We ran PBEsol on the (110) La1 O1 S1 surface in Cmce, #64 (10.7 Å film) and found that its surface energy is 1.0 J/m^2. When the (010) ordered Mg0.25Zn0.75O surface in Amm2, #38 (3.9 Å film) is calculated with PBEsol, the surface energy is 2.9 J/m^2. When the (0001) surface of low quartz (silica) (5.5 Å film) is calculated with PBE (remark: doubtful: it includes the strain energy of another functional's geometry), the surface energy is 2.2 J/m^2. In the lab, SiO2 (quartz, P3121) shows a mean surface energy of 0.78 J/m² (powder). When the (100) surface of ZnO in P42/mnm (8.3 Å film) is calculated with WC (remark: doubtful: it includes the strain energy of another functional's geometry), the surface energy is 0.8 J/m^2. We ran PBE+D3(BJ) on the (11-20) C1 Ga2 O1 surface in P3m1, #156 (5.0 Å film) (remark: doubtful: it includes the strain energy of another functional's geometry) and found that its surface energy is 1.5 J/m^2. We ran PET-OMat-S (machine-learned potential) on the (111) K2PtCl6-type rubidium hexachlorotitanate surface (17.7 Å film) and found that its surface energy is 0.0 J/m^2. When the (110) Cu3 Ni1 Ru1 surface in I4mm, #107 (7.1 Å film) is calculated with LDA (remark: doubtful: it includes the strain energy of another functional's geometry), the surface energy is 2.7 J/m^2. When the (10-10) surface of hcp Ag in P63/mmc (12.3 Å film) is calculated with WC (remark: doubtful: it includes the strain energy of another functional's geometry), the surface energy is 1.0 J/m^2. Experimentally, Ag (Fm-3m) has a mean surface energy of 1.14 J/m². We ran PET-OMat-S (machine-learned potential) on the (010) surface of HfNb2CN2 in Imm2 (6.6 Å film) and found that its surface energy is 1.2 J/m^2. We ran PBE on the (001) Na1 O2 Tm1 surface in I4_1/amd, #141 (5.1 Å film) and found that its surface energy is 0.7 J/m^2. When the (11-20) Ir1 Ru1 Si4 surface in R-3m, #166 (3.8 Å film) is calculated with LDA (remark: doubtful: it includes the strain energy of another functional's geometry), the surface energy is 1.8 J/m^2. When the (100) ordered Cd0.6Hg0.4Se surface in I-4m2, #119 (4.3 Å film) is calculated with PET-OMAD-S (machine-learned potential), the surface energy is 0.2 J/m^2. When the (11-20) Mg1 O3 Zn2 surface in P3m1, #156 (4.9 Å film) is calculated with MACE-MPA-0 (machine-learned potential), the surface energy is 1.1 J/m^2. When the (001) NaCl-type yttrium arsenide surface (11.7 Å film) is calculated with PBEsol (remark: doubtful: it includes the strain energy of another functional's geometry), the surface energy is 0.8 J/m^2. When the (111) Cs2 Ge1 I6 surface in Fm-3m, #225 (13.1 Å film) is calculated with PBEsol, the surface energy is 0.1 J/m^2. When the (11-20) surface of Ag2PdSn in P3m1 (4.6 Å film) is calculated with PBEsol, the surface energy is 0.9 J/m^2. When the (001) Mo1 Pt2 surface in Immm, #71 (16.5 Å film) is calculated with PBEsol, the surface energy is 2.7 J/m^2. When the (010) ordered Hf0.5Ti0.5O2 surface in P2_1/c, #14 (9.5 Å film) is calculated with r²SCAN (remark: doubtful: it includes the strain energy of another functional's geometry), the surface energy is 1.2 J/m^2. We ran LDA on the (100) rutile-type chromium dioxide surface (8.8 Å film) (remark: doubtful: it includes the strain energy of another functional's geometry) and found that its surface energy is 1.5 J/m^2. We ran LDA on the (11-20) surface of GaAl2PAs2 in P3m1 (5.9 Å film) (remark: doubtful: it includes the strain energy of another functional's geometry) and found that its surface energy is 1.0 J/m^2. We ran r2SCAN+rVV10 on the (010) Ge1 N2 O1 Si1 surface in Cm, #8 (7.5 Å film) and found that its surface energy is 2.2 J/m^2. When the (0001) Mo1 Sn2 surface in P6_222, #180 (12.3 Å film) is calculated with PBEsol, the surface energy is 1.2 J/m^2. When the (100) ordered Ta0.5Nb0.5P surface in Imm2, #44 (8.3 Å film) is calculated with PBE (remark: doubtful: it includes the strain energy of another functional's geometry), the surface energy is 2.8 J/m^2. When the (11-20) ordered Hg0.5Zn0.5Te surface in R3m, #160 (6.7 Å film) is calculated with RPBE, the surface energy is 0.2 J/m^2. We ran rev-vdW-DF2 on the (100) surface of TiNbP2 in Imm2 (9.9 Å film) (remark: doubtful: it includes the strain energy of another functional's geometry) and found that its surface energy is 2.6 J/m^2. When the (100) Al2 Ti1 surface in Cmmm, #65 (7.9 Å film) is calculated with EAM (force field), the surface energy is 1.0 J/m^2. When the (110) zincblende cadmium sulphide surface (6.2 Å film) is calculated with SCAN (remark: doubtful: it includes the strain energy of another functional's geometry), the surface energy is 0.5 J/m^2. We ran SevenNet-l3i5 (machine-learned potential) on the (110) surface of YSc2N3 in I4/mmm (6.9 Å film) and found that its surface energy is 0.9 J/m^2. We ran PBE on the (11-20) ordered AlAs0.5Sb0.5 surface in R3m, #160 (6.3 Å film) (remark: doubtful: it includes the strain energy of another functional's geometry) and found that its surface energy is 0.6 J/m^2. When the (010) monoclinic hafnia surface in P2_1/c, #14 (7.7 Å film) is calculated with LDA (remark: doubtful: it includes the strain energy of another functional's geometry), the surface energy is 3.1 J/m^2. We ran r2SCAN+SOC on the (100) ordered Hf0.4Zr0.6N surface in C2/m, #12 (13.9 Å film) (remark: doubtful: it includes the strain energy of another functional's geometry) and found that its surface energy is 2.6 J/m^2. We ran MEAM (force field) on the (110) L10 NiPt surface (9.6 Å film) and found that its surface energy is 2.2 J/m^2.